When an O atom (bonded to 1 Ga and 2 Zn; 3.24 Å from the defect) at an O vacancy with one H 3.1 Å away (charge -1; as H on metal; the missing O was bonded to 1 In, 2 Ga and 1 Zn; the metals nearest to the vacant site are Zn at 1.6 Å, In at 2.0 Å, Ga at 2.3 Å, In at 3.2 Å and Ga at 3.4 Å) in a-InGaZnO4 at a low density of 5.24 g/cm³ is calculated with r²SCAN (remark: such values missed their lab check; a learned potential made the glass; it may ionize in a larger cell; metals trap two of the electrons, and in HSE06 such forms are almost never as stable as charge +1), the ¹⁷O C_Q is 3.89 MHz and the EFG asymmetry parameter η is 0.39.
When an O atom (bonded to 4 In; 2.63 Å from the defect) at an O vacancy holding one H (charge +1; as H on metal; the missing O was bonded to 4 In; nearest metals In at 2.3 Å, In at 2.4 Å, In at 2.5 Å, In at 2.6 Å and In at 3.5 Å) in In2O3 (amorphous) is calculated with r²SCAN (remark: such values missed their lab check; a learned potential made the glass), the ¹⁷O C_Q is -1.68 MHz and the EFG asymmetry parameter η is 0.56.
When an O atom (bonded to 1 In and 2 Zn; 3.77 Å from the defect) at interstitial H (charge +1; as a hydroxyl; nearest metals Zn at 2.4 Å, Zn at 2.5 Å, In at 2.7 Å, In at 2.7 Å and Zn at 3.0 Å) in non-crystalline In-Zn oxide of metal composition In:Zn = 1:2 is calculated with r²SCAN (remark: such values missed their lab check; a learned potential made the glass), the ¹⁷O C_Q is 5.16 MHz and the EFG asymmetry parameter η is 0.34.
We ran HSE06 on r2SCAN geometries on an O atom (bonded to 2 Ga and 1 Zn; 3.97 Å from the defect) at interstitial H (charge -1; as H on metal; nearest metals Zn at 1.7 Å, Ga at 1.7 Å, Zn at 2.5 Å, Zn at 2.9 Å and Zn at 3.1 Å) in a-InGaZnO (In:Ga:Zn = 1:3:6) (remark: such values missed their lab check; a learned potential made the glass; usually not the lowest form at this charge) and found that its ¹⁷O C_Q is 4.44 MHz.
We ran HSE06 on r2SCAN geometries on an O atom (bonded to 2 In and 1 Zn; 3.08 Å from the defect) at an O vacancy (charge +2; the missing O was bonded to 2 In and 2 Zn; nearest metals Zn at 2.4 Å, In at 2.6 Å, Zn at 2.6 Å, In at 2.7 Å and In at 3.3 Å) in a-InGaZnO (In:Ga:Zn = 5:1:3) (remark: such values missed their lab check; a learned potential made the glass; includes a lasting rearrangement of the glass) and found that its ¹⁷O C_Q is 5.29 MHz.
We ran r²SCAN on an O atom (bonded to 4 In at 2.11 to 2.28 Å) in amorphous In-Ga oxide (In:Ga = 3:1) (defect-free, quenched sample 6) (remark: such values missed their lab check; a learned potential made the glass) and found that its ¹⁷O C_Q is -1.27 MHz and its EFG asymmetry parameter η is 0.48.
We ran r²SCAN on an O atom (bonded to 2 In, 1 Ga and 1 Zn at 1.81 to 2.47 Å) in amorphous In-Ga-Zn oxide (In:Ga:Zn = 3:2:1) (defect-free, quenched sample 5) (remark: such values missed their lab check; a learned potential made the glass) and found that its ¹⁷O C_Q is 3.29 MHz and its EFG asymmetry parameter η is 0.64.
We ran r²SCAN on an O atom (bonded to 3 In at 2.06 to 2.14 Å) in a-InGaZnO (In:Ga:Zn = 10:1:1) (defect-free, quenched sample 7) (remark: such values missed their lab check; a learned potential made the glass) and found that its ¹⁷O C_Q is -3.84 MHz and its EFG asymmetry parameter η is 0.88.
When an O atom (bonded to 3 Ga at 1.82 to 2.00 Å) (the highest in coupling of 3 such) in Ga2O3 (amorphous) (defect-free, quenched sample 8) is calculated with HSE06 on r2SCAN geometries (remark: such values missed their lab check; a learned potential made the glass), the ¹⁷O C_Q is 5.56 MHz.
We ran HSE06 on r2SCAN geometries on an O atom (bonded to 3 Ga; 2.53 Å from the defect) at an O vacancy with one H 2.9 Å away (charge -1; as H on metal; the missing O was bonded to 3 Ga; the metals nearest to the vacant site are Ga at 1.5 Å, Ga at 1.6 Å, Ga at 2.1 Å, Ga at 3.1 Å and Ga at 3.5 Å) in non-crystalline Ga-Zn oxide of metal composition Ga:Zn = 5:1 (remark: such values missed their lab check; a learned potential made the glass; metals trap two of the electrons) and found that its ¹⁷O C_Q is 5.17 MHz.
When an O atom (bonded to 1 In, 1 Ga and 2 Zn; 3.06 Å from the defect) at interstitial H (charge -1; as H on metal; nearest metals Zn at 1.7 Å, Ga at 2.0 Å, Zn at 2.0 Å, Ga at 3.1 Å and Zn at 3.2 Å) in a-InGaZnO (In:Ga:Zn = 2:1:2) is calculated with r²SCAN (remark: such values missed their lab check; a learned potential made the glass; usually not the lowest form at this charge), the ¹⁷O C_Q is 2.50 MHz and the EFG asymmetry parameter η is 0.81.
When an O atom (bonded to 2 In and 2 Ga; 3.31 Å from the defect) at interstitial H (charge -1; as a hydroxyl; nearest metals In at 2.4 Å, Ga at 2.4 Å, Ga at 2.5 Å, Ga at 2.8 Å and Ga at 3.1 Å) in non-crystalline In-Ga oxide of metal composition In:Ga = 1:1 is calculated with r²SCAN (remark: such values missed their lab check; a learned potential made the glass; it may ionize in a larger cell; metals trap two of the electrons, and in HSE06 such forms are almost never as stable as charge +1), the ¹⁷O C_Q is -2.30 MHz and the EFG asymmetry parameter η is 0.84.